With HSE12s, we obtain for a (110)-oriented surface of Cu5ScY4 [P4/mmm] (9.6 Å film) a work function of 3.25 eV.
With BEEF-vdW, we obtain for a (110)-oriented surface of AlZnPdRh [P4mm] (4.3 Å film) a work function of 4.85 eV.
Calculations on a (11-20)-oriented surface of GaAuSc [P6_3/mmc] (6.6 Å film) with LDA yield a work function of 4.40 eV.
With HISS, we obtain for a (010)-oriented surface of In2Cu3Pd4 [C2/m] (8.1 Å film) a work function of 4.45 eV.
With r²SCAN+rVV10, we obtain for a (11-20)-oriented surface of ZnCo3 [P-6m2] (3.8 Å film) a work function of 4.40 eV.
With HSE06, we obtain for a (110)-oriented surface of Al4NiPtRu2 [P4/mmm] (6.4 Å film) a work function of 4.83 eV.
With LDA, we obtain for a (100)-oriented surface of PdPtZr6 [I4/mmm] (11.7 Å film) a work function of 3.46 eV.
With vdW-DF-C09, we obtain for a (11-20)-oriented surface of NiCo2VSi5 [P3m1] (7.5 Å film) a work function of 4.67 eV.
Calculations on a (100)-oriented surface of Sn2ZnBeAs4 [I-42m] (11.5 Å film) with LDA yield a work function of 4.44 eV.
With mBEEF, we obtain for a (100)-oriented surface of Au5MgSr [I-4m2] (3.6 Å film) a work function of 4.93 eV.
Calculations on the (110) surface of Y3Cu2 [Cmmm] (8.5 Å film) with HSE06 yield a work function of 3.05 eV.
With r²SCAN+D3(BJ), we obtain for a (10-11)-oriented surface of 4H-silver (6.6 Å film) a work function of 4.42 eV. In experiments on Ag (Fm-3m), the work function is 4.52 eV.
Calculations on the (100) surface of CuFeSb [P4/nmm] (3.8 Å film) with PBEsol yield a work function of 4.57 eV.
With PBEsol, we obtain for the (11-20) surface of Ba2Ga3Si [P-6m2] (4.3 Å film) a work function of 3.02 eV.
Calculations on the (100) surface of Y4AsTe3 [I4/mmm] (9.0 Å film) with rev-vdW-DF2 yield a work function of 3.18 eV.
Calculations on the (100) surface of CuZrP2 [P4/nmm] (8.9 Å film) with HSE06 yield a work function of 4.59 eV.
With HSE06, we obtain for the (110) surface of Hf2MnRh [Fm-3m] (6.7 Å film) (remark: doubtful) a work function of 4.15 eV.
With HSE06, we obtain for a (100)-oriented surface of AlAg2 [P4/nmm] (10.0 Å film) a work function of 4.13 eV.
With optB88-vdW, we obtain for the (110) surface of Au4Sn2Bi3 [C2/m] (7.9 Å film) a work function of 4.52 eV.
With HSE06, we obtain for a (11-20)-oriented surface of SnPd [P6_3/mmc] (4.1 Å film) a work function of 4.74 eV.
Calculations on the (110) surface of NbW5Mo4 [P4/mmm] (8.9 Å film) with r2SCAN yield a work function of 4.73 eV.
Calculations on a (110)-oriented surface of AgNiSc2 [P4/mmm] (4.5 Å film) with LDA yield a work function of 3.48 eV.
Calculations on a (110) film of YInBi2 (about 9 Å thick, with Sc for the outermost Y) with r2SCAN yield a work function of 3.93 eV.
With TASK, we obtain for a sheet of HfTeHI [R3m] (3 layers) (remark: doubtful) a work function of 1.83 eV.
With HSE06, we obtain for a (110)-oriented surface of IrMoTaTi [F-43m] (8.9 Å film) a work function of 4.66 eV.
With r2SCAN, we obtain for a (111)-oriented surface of Ru6Hf2C [Fm-3m] (18.3 Å film) a work function of 4.68 eV.
With rev-vdW-DF2, we obtain for a two-dimensional (2D) nanosheet of PdNbTe2 [P2_1/c] (1 layer) a work function of 4.52 eV.
With PBEsol, we obtain for a (100)-oriented surface of Ta2ZrN [P4/nmm] (9.9 Å film) a work function of 3.62 eV.
With r2SCAN, we obtain for a (010)-oriented film of Zn2AuCa (about 10 Å thick (on the ordered crystal's own axes), with Mg for the outermost Ca) a work function of 3.75 eV.
With HSE06, we obtain for a (110)-oriented surface of Cu4Zr3Sc [P4/mmm] (9.1 Å film) a work function of 3.59 eV.
Calculations on a (11-20)-oriented surface of AlTa2C MAX phase [P6_3/mmc] (6.1 Å film) with HSE06 yield a work function of 3.76 eV.
With PBEsol, we obtain for a (110)-oriented surface of CoPdAg2F6 [P-1] (9.6 Å film) a work function of 6.32 eV.